NiMgCaGe₂ in I4̄m2, neutral point defect Oᵢ, 25 atoms per supercell, pure elements as reference; r2SCAN meta-GGA; formation energy E_f -2.3 eV
Ni₈YLa₃ in Cm, neutral point defect V_Ni (site 4 of 4), 36 atoms per supercell, pure elements as reference; DFT (PBEsol); formation energy E_f 1.7 eV
Al₄Ni₃Ru₃Nb₂ in P1, neutral point defect Ru_Ni (site 2 of 3), 36 atoms per supercell, pure elements as reference; MACE-MPA-0 (machine-learned potential); formation energy E_f -0.4 eV
Y₈As₄PSe₃ in R3̄m, neutral point defect V_Y (next to 3 As, 1 P and 2 Se), 32 atoms per supercell, pure elements as reference; DFT-LDA (remark: doubtful: it includes the strain energy of another functional's geometry); formation energy E_f 4.0 eV
PdNi5Se8 in I-4m2, neutral Ni vacancy (4-fold site), 28-atom cell, from the pure elements; DFT (PBEsol); formation energy E_f 0.7 eV
InZnRhZr in F4̄3m, neutral point defect V_Zn, 32 atoms per supercell, pure elements as reference; DFT-LDA; formation energy E_f 0.4 eV
Hf3TiPd2 in P4mm, neutral Pd vacancy (13-fold site), 24-atom cell, from the pure elements; HSE06 hybrid DFT (remark: doubtful: it includes the strain energy of another functional's geometry); formation energy E_f 2.9 eV
InGaAlP3 in Cc, neutral Al vacancy, 36-atom cell, from the pure elements; DFT (PBEsol) (remark: doubtful); formation energy E_f 4.7 eV